low-density amorphous InGaZnO$_{4}$ (5.24 g/cm³), O atom (bonded to 2 In and 1 Ga; 2.09 Å from the defect) at interstitial H (charge -1; as a hydroxyl; nearest metals Zn at 2.7 Å, In at 2.7 Å, Ga at 3.0 Å, Ga at 3.1 Å and In at 3.2 Å); DFT-r2SCAN (remark: not checked against measurements; a learned potential made the glass; metals trap two of the electrons, and in HSE06 such forms are almost never as stable as charge +1; includes a lasting rearrangement of the glass; without the cell's charged background, about 0.2 eV higher per unit of positive charge; with the core hole its sign may differ); initial-state O 1s binding-energy shift (relative to its element's mean in the defect-free film) 0.20 eV; initial-state O 1s binding-energy shift (relative to the same atom without the defect) 0.37 eV